Calculated properties

With HSE06-D3(BJ)//r²SCAN+rVV10, we obtain for the etch step (*N)2SnF2 + HF(g) + H2O(g) → (*N)SnF3···*NH + H2O(g) (HF adding across the Sn-N back bond, with H2O as the proton's relay; once the site has reacted with 1 HF; Sn in place of the reacting Si atom; the site also has a dative bond to *NH2) on β-phase Si3N4 (0001) surface functionalized with NH2 at 6.0 groups/nm² and NH at 6.0 groups/nm² (1.50 nm² cell) (remark: r2SCAN+rVV10 missed its lab check on barriers) a transition-state energy (relative to the separated reactants) of -0.55 eV, a reverse barrier (from the adsorbed products) of 0.77 eV and an overall barrier (largest rise from any state to a later one, desorption included) of 0.78 eV.
Calculations on single Cd atom on unsupported 1H-phase WS2 monolayer with a W vacancy and three of the S atoms bonded to it also missing, cut from the upper face (where it lands from above) with r²SCAN+rVV10 (remark: this method missed its lab check) yield a height above the sheet's mid-plane of 1.17 Å.
With DLPNO-CCSD(T)/CBS//B3LYP-D4 plus ωB97M-V/SMD solvation, we obtain for the aqueous cleavage of the Si-C bond of SiF3-C≡CH (a cluster model of a low-k film, as made or after a plasma) by acid hydrolysis with H3O⁺ (3 further explicit waters, etchant at 1 mol/L, associative path) (remark: this method missed its lab check; the change with temperature is unreliable; probably too high, as the hydronium must stay beside the bond) a log10 of the Eyring rate per bond in s⁻¹ (80 °C, 1 mol/L of etchant) of -10.0 and a log10 of the Eyring rate per bond in s⁻¹ (160 °C, 1 mol/L of etchant) of -7.7.
Calculations on the aqueous cleavage of the Si-B bond of SiF3-BH3⁻ (a cluster model of boron-doped silicon) by F⁻ (3 further explicit waters, etchant at 1 mol/L, associative path) with ωB97M-V/C-PCM//B3LYP-D4 (remark: this method missed its lab check; continuum solvation is poor at so high a charge) yield a Gibbs energy barrier at 25 °C (largest rise from the reactants or any minimum reached first) of 137.4 kJ/mol and a log10 of the Eyring rate per bond in s⁻¹ (25 °C, 1 mol/L of etchant) of -11.3.
With PBEsol ΔSCF on HSE06 geometries, we obtain for an Al atom (bonded to 5 O at 1.80 to 1.90 Å; bonded to the added O; 2.7 Å into the amorphous Al2O3 from the interface) at interstitial O (charge -2; 2.8 Å into the amorphous Al2O3 from the interface) in a stack of amorphous Al2O3 on amorphous InGa3Zn2O8 (remark: atoms' shifts narrowly missed their lab check; one small model of the interface; includes a wider rearrangement of the stack; the frozen core made Al's shifts 12% off in test molecules) a core-level Al 2p binding-energy shift (relative to the mean line inside the amorphous Al2O3 without the defect) of -1.43 eV, an initial-state part of the Al 2p shift (relative to the mean line inside the amorphous Al2O3 without the defect) of -1.33 eV and a final-state (screening) part of the Al 2p shift (relative to the mean line inside the amorphous Al2O3 without the defect) of -0.10 eV.
With PBEsol on r²SCAN+rVV10 geometries, we obtain for a wurtzite AlN(0001) thin film sandwiched between TaC(110) electrodes under short-circuit conditions (8 cation planes thick, rock-salt TaC strained to fit the film, abrupt single-domain model) (remark: not checked against measurements; an electrode reconstructed) an out-of-plane electric field in the film (negative if it opposes the polarization) of -0.5 MV/cm.
Calculations on the reaction B-N + HBr → B-Br + H-N of one molecule with one B-N bond in amorphous SiBCN with 8% H (modelled as Si28B24N54C8H10) (at one 1.47 Å bond picked for a low product, with the attacked B bonded to 3 N, and the leaving N to 3 B at angles of 96° and 118° to the bond, at the transition state) with r²SCAN+rVV10 (remark: the glass is a bond-switching model; the attacked bond doesn't fully break) yield a Bader charge of the attacked B of 2.25 e, a Bader charge of the leaving N of -2.14 e, a Bader charge of the molecule's Br of -0.41 e and a Bader charge of the transferred H of 0.36 e.
Calculations on the gas-phase dissociation SiCl3(hmds)⁺ → SiCl2(hmds)⁺ (rearranged) + Cl (hmds: bis(trimethylsilyl)amido) with ωB97M-V//ωB97X-D3(BJ) (remark: not checked against measurements) yield a dissociation energy at 0 K of 1.38 eV.
Calculations on HfO2/GaAs(110) with As_Ga near the interface (4.9 Å into the GaAs from interface 2, the lower (110) face of GaAs against HfO2, at a site bonded to 4 As) with TASK (remark: one site in one model; the same calculation in HSE06 missed its lab check) yield a transition level above valence band of GaAs (+2/+1) of 0.18 eV, a transition level above valence band of GaAs (+1/0) of 0.60 eV and a transition level above valence band of GaAs (0/-2) of 1.18 eV.
With DD-PBE0 on HSE06 geometries, we obtain for a Cu dopant on a Hf site (CuHf) in hafnium(IV) silicate (#141) (charge -2, spin 1/2, about C2v symmetry, nucleus: Cu with 4 O at 2.06 to 2.11 Å, part of the defect and with the most spin) (remark: transition-metal guests' couplings missed their lab check; much of the isotropic part may be the PAW potential's error; the orbital term is left out, and may be large) an isotropic ⁶³Cu hyperfine coupling a of -258 MHz.
With r2SCAN, we obtain for the Σ19 (331)[1-10] symmetric tilt grain boundary in fcc Ir (pulled along its normal at 0 K with the lateral lattice held, 28-site bicrystal 2.7 Å across at its narrowest with boundaries 13 Å apart, 450 eV cutoff, strain counted from the clean bicrystal's length) (remark: not fully relaxed) a radius of the largest void, to the nearest nucleus (at 15% strain) of 2.5 Å and a largest lateral slip between neighbouring atoms (at 15% strain) of 0.8 Å.
Calculations on a Zn atom (bonded to 4 O at 1.95 to 2.06 Å) in a-Ga-Zn-O (cation ratio Ga:Zn = 1:1) (defect-free, quenched sample 6) with HSE06 on r²SCAN geometries (remark: such values missed their lab check; a learned potential made the glass) yield a quadrupole coupling C_Q of ⁶⁷Zn of 7.4 MHz.
With PBEsol ΔSCF on r²SCAN+rVV10 geometries, we obtain for a C atom (in C9H17HfN2; bonded to H, 2 C and Hf; one of 5 alike) of the adsorbed product of the step HfCp(NMe2)3 → Hf(C5H5)(NMe2)2* + NMe2* on bare m-HfO2(-111) surface (coverage 0.76 per nm²) (remark: not checked against measurements; the product may have lower forms) a core-level C 1s binding-energy shift (relative to C bonded to H, 2 C and Hf in gaseous HfCp(NMe2)3) of 0.04 eV.
With r²SCAN+rVV10, we obtain for acetylacetone (enol) adsorbed on α-quartz SiO2(10-10) with 7.6 vicinal silanols per nm² (coverage 0.76 per nm², intact) (remark: this method missed its lab check) an adsorption energy (negative if bound) of -0.82 eV.
With PBEsol, we obtain for polar orthorhombic (Pca21) HfO2 with Ba on 6.25% of the cation sites and W on 6.25% of the cation sites (stress-free, one quasi-random Hf28Ba2W2O64 cell, uniform polarization reversal with oxygen crossing the cation planes, through Pbcm) (remark: not checked against measurements) a switching barrier of 125.8 meV per formula unit, an energy of the reversed state relative to the start, with the dopants left in place of 2.0 meV per formula unit and a spontaneous polarization (half the charge switched along c) of 73.8 μC/cm².
With HSE06 on r²SCAN geometries, we obtain for an O atom (bonded to 2 In and 2 Zn; 2.66 Å from the defect) at interstitial H (charge -1; as H on metal; nearest metals Zn at 1.6 Å, In at 2.6 Å, Zn at 2.7 Å, Ga at 3.1 Å and Zn at 3.1 Å) in amorphous In-Ga-Zn-O (In:Ga:Zn = 5:1:6) (remark: such values missed their lab check; a learned potential made the glass; usually not the lowest form at this charge; includes a lasting rearrangement of the glass) a quadrupole coupling C_Q of ¹⁷O of 5.78 MHz.
Calculations on Hf on Al's site next to Y on Al's site in wurtzite AlN (P63mc) (charge 0, spin 1/2, about C1 symmetry, nucleus: N with 2 Al at 1.82 to 1.84 Å, 1 Hf at 2.02 Å and 1 Y at 2.19 Å, 2.02 Å from the atom with the most spin) with r²SCAN on HSE06 geometries (remark: in a test radical the isotropic part was over 25% off the all-electron value) yield an isotropic ¹⁴N hyperfine coupling a of 3.38 MHz and an axial ¹⁴N hyperfine coupling b (A∥ = a + 2b) of 1.91 MHz.
Calculations on SiH3SiH2SiH2 adsorbed on Si-terminated IrSi(011) (axes b < a < c) precovered with 8.9 Cl per nm² (1.57 nm² cell) with optB88-vdW//rev-vdW-DF2 (remark: the same calculation in rev-vdW-DF2 missed its lab check on clean surfaces; an adsorbate has partly split; an adsorbed state may be short-lived) yield a change in adsorption energy from the clean surface (positive if weaker) of 1.15 eV.
With HSE06 on r²SCAN geometries, we obtain for an O atom (bonded to 2 In and 1 Zn; 3.13 Å from the defect) at an O vacancy with one H 4.2 Å away (charge -1; as H on metal; the missing O was bonded to 2 In and 1 Zn; the metals nearest to the vacant site are In at 1.6 Å, In at 1.8 Å, Zn at 2.2 Å, Zn at 2.6 Å and In at 3.4 Å) in amorphous InGaZnO4 with a low mass density of 5.24 g cm⁻³ (remark: such values missed their lab check; a learned potential made the glass; metals trap two of the electrons, and in HSE06 such forms are almost never as stable as charge +1) a quadrupole coupling C_Q of ¹⁷O of 5.77 MHz.
Calculations on W on Hf's site next to a vacancy of O in HfZrO4 (Pc) (polar orthorhombic phase, Hf and Zr in alternate (001) planes, charge +1, spin 1/2, on the O site with 2 Hf and 2 Zr at a mean 2.19 Å, about C1 symmetry, nucleus: Zr with 7 O at 2.02 to 2.27 Å, 3.44 Å from the atom with the most spin) with PBEsol on HSE06 geometries (remark: hardly checked against measurements for such a metal; the isotropic part is numerically unsure by about 3 MHz; the isotropic part lacks core polarization) yield an isotropic ⁹¹Zr hyperfine coupling a of -6.71 MHz.
With r2SCAN, we obtain for Ir dissolved in ScAl (#221) (rich limits set by the pure elements or spontaneous vacancies, ignoring other compounds) (remark: this method missed its lab check; may not be converged with the cell's size; this route is in doubt) an equilibrium activation energy of diffusion by Sc vacancies, from its most stable site (Sc-rich) of 4.54 eV and an equilibrium activation energy of diffusion by Sc vacancies, from its most stable site (Al-rich) of 1.59 eV.
With PBEsol on HSE06 geometries, we obtain for Y on Ti's site next to interstitial H in anatase TiO2 (I41/amd) (charge +1, spin 1/2, about Cs symmetry, nucleus: O with 3 Ti at 1.92 to 2.00 Å, 2.67 Å from the atom with the most spin, mean of 2 alike) (remark: a lower, rearranged state exists; the sign means little, as η is near 1) a quadrupole coupling eQVzz/h of ¹⁷O of 1.11 MHz.
Calculations on one Sn atom replacing one Si atom 0.4 Å under the Si-terminated (021) face of ZrSi2 (axes c < a < b) with r²SCAN+rVV10 on rescaled rev-vdW-DF2 geometries (remark: the same calculation in rev-vdW-DF2 missed its lab check on pure metals) yield a substitution energy (Sn taken from solid α-Sn, Si returned to solid Si) of -0.40 eV.
With RPBE//r²SCAN+rVV10, we obtain for the etch step Br2(g) → Br (held as an anion, near the surface but with no covalent bond to it) + Br (on the site's own Ge and its neighbour Ge), with the surface's Ge-Ge (the named bond) parted (the first reaction of Br2 near the Ge-Ge chain bond of (*Ge)(*GeH)2GeBr) on Ge(110) covered by 1 ML H (one per top Ge atom) (1.36 nm² cell) (remark: not checked against measurements) an adsorption energy before reaction (negative if bound) of -0.03 eV and a reaction energy (from the separated reactants to the product) of 1.02 eV.